Simulation summary

SevenNet-0 (machine-learned potential) run on hexagonal NaCuHg (P-6m2) finished: incompressibility = 24 GPa